First-principles data

Q: What does r²SCAN+rVV10 with PBEsol's Born charges and ε∞ give for rock-salt zinc oxide (#225)?
A: The ε(0) (at 0 K) is 22.

Q: What does scalar-relativistic Hartree-Fock give for an isolated pair of neutral Mg and Sr atoms (lowest electronic state found, relative to the separate atoms) (remark: not checked against measurements)?
A: The potential energy of interaction with the atoms 1.8 Å apart is 9.094 eV, the potential energy of interaction with the atoms 2 Å apart is 5.985 eV, the potential energy of interaction with the atoms 2.2 Å apart is 4.128 eV, the potential energy of interaction with the atoms 2.4 Å apart is 2.762 eV, the potential energy of interaction with the atoms 2.6 Å apart is 1.866 eV and the potential energy of interaction with the atoms 2.8 Å apart is 1.312 eV.

Q: What does r²SCAN-D4//ωB97X-D3(BJ) give for gas-phase MgClBr fragmenting into MgCl and atomic bromine (remark: not checked against measurements)?
A: The energy required to break the bond at T = 0 K is 4.09 eV.

Q: What does rev-vdW-DF2 give for CH₃* + O* → CH₂* + OH* on Ru(10-11) (remark: not checked against measurements)?
A: The ΔE_rxn (species adsorbed separately) is 0.31 eV.

Q: What does RPBE ΔSCF on r²SCAN+rVV10 geometries give for a surface Ru atom (bonded to H, 6 Al and 4 Ru; level with the adsorbate-free surface's top heavy atom) beside reacted dicobalt hexacarbonyl tert-butylacetylene (split into C10H9Co2O4 (on Al and Ru), 2 × CO (on Ru) and H (on Ru)) on clean (110) surface of RuAl (surface coverage 1.00 nm⁻²) (remark: its lab check passed, but had no case like this; its calibration, in a metal, may not carry over; other products may be lower)?
A: The BE(Ru 3d5/2) relative to the Fermi edge with single-line experimental calibration is 278.60 eV.

Task: estimate the PBE0-D3(BJ)//ωB97X-D3(BJ) result for the gas-phase dissociative electron attachment e⁻ + Mo(NtBu)2(NMe2) → Mo(NtBu)(NMe2)⁻ + NtBu (remark: not checked against measurements).
Answer: minimum energy thermochemically required for the reaction at 0 K 4.06 eV

Q: What does ωB97M-V/SMD//B3LYP-D4 with 12 explicit outer waters and a learned potential's vibrations give for the aqueous conversion of [CeF3(H2O)3] (octahedral, doublet) to [CeF3(H2O)4] (capped trigonal prismatic, doublet) (balanced by liquid water) (remark: not checked against measurements; unsure by about 10 kJ/mol)?
A: The standard free energy change ΔG° at 25 °C is 2.0 kJ/mol.

Q: What does PBEsol give for the migration of a lattice Si atom into a neighboring V_Si site in titanium monosilicide (#62) (jump vector (-0.09, 0.5, 0.29) in fractional coordinates, jump length 2.39 Å) (remark: not checked against measurements)?
A: The forward hop barrier is 0.68 eV.

Q: What does r²SCAN on r²SCAN+rVV10 geometries give for a surface N atom (bonded to 3 Al, and to Al of the adsorbate; 1.7 Å below the adsorbate-free surface's top heavy atom) beside the adsorbed product of the step N-H* + AlMe2Cl → N-AlMeCl* + CH4 on NH₂/H-terminated AlN(10-10) (one NH₂ on each top-layer Al, one H on each top-layer N) (surface coverage 1.08 nm⁻²) (remark: the product may have lower forms)?
A: The ground-state q_Bader(N) is -2.41 e and the final-state Bader charge of N, including the core-hole charge is -1.78 e.

Q: What does rev-vdW-DF2 give for Pt₆Si₅ (#11)?
A: The highest phonon wavenumber, LO-TO splitting not included is 456 1/cm, the ZPE is 0.036 eV/atom and the lattice vibrational entropy at T = 298 K per mol of formula units is 361.8 J/(mol K).

Q: What does r²SCAN-D4//ωB97X-D3(BJ) give for the gas-phase dissociative ionization e⁻ + RhCp(NCMe) → Rh(NCMe)⁺ (rearranged) + Cp + 2 e⁻ (NCMe: acetonitrile) (remark: not checked against measurements)?
A: The minimum energy thermochemically required for the reaction at 0 K is 9.55 eV.

Q: What does r2SCAN give for an O atom (bonded to 3 In; to 4 In without the defect; 2.59 Å from the defect) at interstitial H (charge -1; as a hydroxyl; nearest metals In at 2.7 Å, In at 2.9 Å, In at 2.9 Å, In at 3.0 Å and In at 3.2 Å) in amorphous In2O3 (remark: such values missed their lab check; a learned potential made the glass; the structure isn't a minimum in HSE06; it may ionize in a larger cell; metals trap two of the electrons, and in HSE06 such forms are almost never as stable as charge +1; includes a lasting rearrangement of the glass)?
A: The ¹⁷O quadrupole coupling C_Q (eQV_zz/h) is -2.21 MHz and the quadrupolar asymmetry parameter ηQ is 0.55.

Q: What does r²SCAN+rVV10 give for a freestanding (111)-oriented ZrO₂ thin film 3 cation layers thick, cut from the ferroelectric orthorhombic Pca2_1 phase (polar axis [001], adsorbed species: OH⁻ (positive face) and H⁺ (negative face), 1 each per 46 Å²) (remark: not checked against measurements; sensitive to the arrangement of H; the k-mesh can miss a band edge)?
A: The bulk-referenced electron affinity (positive polarization face) is 2.53 eV and the electron affinity E_vac − EC (bulk EC, surface with negative bound polarization charge) is 2.18 eV.

Q: What does rev-vdW-DF2 give for the band of the bend of OH bonded to two Hf (the highest in wavenumber of 5 such; one mode per cell) at the reacting site after the step O-HfCl3* + H2O → O-HfCl2(OH)* + HCl (earlier: HfCl4 binds at O-H and loses Cl as HCl) on HfO₂(-111) (monoclinic, hydroxylated, terminal OH 2.3/nm², bridging OH 2.3/nm²) (cell covering 1.3 square nanometres) (remark: not checked against measurements; the product may have lower forms)?
A: The absolute IR intensity A per cell (E-field perpendicular to the surface) is 53 km/mol.

Task: estimate the r²SCAN+rVV10 result for the reaction Si-C + H2O → Si-OH + H-C of one molecule with one Si-C bond in a-SiCN:H with 21 at.% H (modeled as Si₄₆N₃₂C₂₆H₂₈) (at one 1.92 Å bond picked for a low transition state, with the attacked Si bonded to 1 H, 1 N and 2 C, and the leaving C to 1 H and 3 Si at angles of 97°, 112° and 133° to the bond, at the transition state) (remark: the glass is a bond-switching model; other bonds change too).
Answer: net Bader charge of the silicon atom under attack 2.94 e, Bader charge on the leaving C atom -1.96 e, AIM charge on the oxygen atom from the reactant molecule -1.48 e and Bader charge on the transferred H atom 0.64 e

Task: estimate the HISS + transition-state theory with a kT/h prefactor result for an O vacancy near the interface of amorphous Al2O3 on amorphous InGaZnO4 (0.4 Å into the amorphous Al2O3 from interface 2, total charge +1, reaction: H in the O vacancy → the vacancy + H on a nearby anion) (remark: one path at one site in one model; the products have a lower arrangement; not checked against measurements).
Answer: base-10 logarithm of the reverse rate constant (s⁻¹) including zero-point energy at 125 °C 7.6 and base-10 logarithm of the reverse rate constant (s⁻¹) including zero-point energy at 400 °C 10.0

Task: estimate the harmonic transition-state theory on RPBE//rev-vdW-DF2 result for the reaction CH2OH* → CH2* + OH* on Co/Si-terminated CoSi(100).
Answer: 200 °C forward rate constant, log10(k/s⁻¹) 11.9, 300 °C forward rate constant, log10(k/s⁻¹) 12.2, 400 °C forward rate constant, log10(k/s⁻¹) 12.3 and log10 of the reverse rate constant in s⁻¹ at 300 °C, per site at unit coverages 2.9

Task: estimate the rev-vdW-DF2 result for the reaction MoO2Br2* → MoO2Br* + Br* on Si-terminated tetragonal MoSi2(112) precovered with 12.1 O per nm² (1.24 nm² cell) (remark: this method missed its lab check on clean surfaces' barriers; the surface itself rearranges; the layer has a lower arrangement that the search missed; the layer rearranges into a higher form than its reference, and a lower one may exist; may include a further rebuilding of the surface).
Answer: Ea,rev (from separately adsorbed products) 1.74 eV

Task: estimate the r²SCAN + spin-orbit coupling + Boltzmann transport result for YMgCu₄ (#216) (remark: the same calculation in r2SCAN missed its lab check).
Answer: ρph(295 K) 13.3 micro-ohm cm, ρph(373 K) 17.3 micro-ohm cm and ρph(673 K) 33.2 micro-ohm cm

Task: estimate the PBEsol + non-self-consistent spin-orbit coupling on rescaled r²SCAN geometries result for a freestanding 0.67-nm-thick (111)-oriented thin film of iridium (#225) (slab of 3 atomic layers, ordered O adlayer (7.8 atoms/nm²) on the top surface, 300 K, transport along [10-1]) (remark: not checked against measurements; functionals differ widely on its moments).
Answer: conductance per unit width in the ballistic limit 12.1 G₀/nm, ballistic electrical conductance divided by cross-section area 1.41 ×10¹⁵ S/m², ratio of ballistic conductance per cross-sectional area to that of the bulk 0.729, relative conductivity σ/σ_bulk (constant-τ approximation, same τ for both) 0.369 and fraction of the adsorbate-free film's ballistic conductance along the same lattice direction 0.699

Task: estimate the LDA result for HfO₂:Ni (6.25 cat%) in the monoclinic P21/c phase with compensating V_O on 3.12% of sites (0 GPa, Hf₃₀Ni₂O₆₂ quasirandom supercell, single configuration) (remark: the gap is narrow, which makes responses unsure).
Answer: εr^S (static, mean) 17.0, lowest eigenvalue of the clamped static dielectric tensor 14.3, intermediate principal static dielectric constant (strain-clamped) 17.6 and greatest principal value of the static relative permittivity tensor at zero strain change 19.0

Q: What does CCSD(T)//PBE0-D3(BJ) give for the gas-phase reaction Ga(tBu)Cl2 → GaHCl2 + Me2C=CH2 (remark: not checked against measurements)?
A: The enthalpy of reaction at 298 K is 102.9 kJ/mol.

Task: estimate the r²SCAN+rVV10 result for O2 adsorbed on Si0.5Ge0.5(100), with OH on each dimer's Si and H on its Ge, on alternate sides of the row (coverage 0.82 per nm², intact) (remark: not checked against measurements; the gap nearly closes, so it's sensitive to the cell and method; one random arrangement of the alloy; at best metastable, as a reacted form is lower in r2SCAN+rVV10; a bond of the surface opens).
Answer: E_ads (negative for stable adsorption) -0.54 eV

Task: estimate the HSE06 on r²SCAN geometries result for an O atom (bonded to 1 In and 2 Ga; 3.59 Å from the defect) at interstitial H (charge -1; as a hydroxyl; nearest metals Ga at 2.4 Å, Zn at 2.6 Å, In at 2.8 Å, Ga at 3.1 Å and Zn at 3.3 Å) in amorphous InGaZnO4 (remark: such values missed their lab check; a learned potential made the glass; metals trap two of the electrons, and in HSE06 such forms are almost never as stable as charge +1; includes a lasting rearrangement of the glass).
Answer: ¹⁷O quadrupole coupling C_Q (eQV_zz/h) 4.80 MHz